Simulation summary

Task: estimate the DFT (r2SCAN) result for NiBiSb (space group Pmn21).
Answer: absorptive part of the interband relative permittivity at 0.5 eV 45, absorptive part of the interband relative permittivity at 0.75 eV 41, absorptive part of the interband relative permittivity at 1 eV 31, absorptive part of the interband relative permittivity at 1.25 eV 32, absorptive part of the interband relative permittivity at 1.5 eV 41 and absorptive part of the interband relative permittivity at 2 eV 30

Task: estimate the DFT (r2SCAN) result for CuNa3O2 (space group Ibam).
Answer: conduction-band effective mass along a 0.71 m₀, effective mass of electrons along the crystallographic b axis 0.83 m₀ and electron m* (∥ c) 0.84 m₀

Q: What does DFT (r2SCAN) give for B2 PtZr?
A: The average volume of zirconium atoms by Bader partitioning is 13.3 Å³ and the average volume of platinum atoms by Bader partitioning is 24.0 Å³.

Q: What does r²SCAN+rVV10 give for C10H9N3O2 (space group P-1)?
A: The average volume of carbon atoms by Bader partitioning is 10.4 Å³, the average volume of hydrogen atoms by Bader partitioning is 6.1 Å³, the average volume of oxygen atoms by Bader partitioning is 15.8 Å³ and the average volume of nitrogen atoms by Bader partitioning is 10.8 Å³.

Task: estimate the DFT (r2SCAN) result for Mg2RuSc (space group Immm).
Answer: absorptive part of the interband relative permittivity at 3 eV 20 and absorptive part of the interband relative permittivity at 5 eV 5.2

Q: What does DFT (r2SCAN) give for GaPdSc3 (space group Cmcm)?
A: The worst-axis ρ0λ is 101 ×10⁻¹⁶ Ω m².

Task: estimate the r²SCAN+rVV10 result for rock-salt tin monoselenide.
Answer: g(EF) 0.013 per eV per atom

Q: What does DFT (r2SCAN) give for Ba2AgZn5 (space group Cmcm)?
A: The average volume of barium atoms by Bader partitioning is 27.4 Å³, the average volume of silver atoms by Bader partitioning is 30.9 Å³ and the average volume of zinc atoms by Bader partitioning is 21.3 Å³.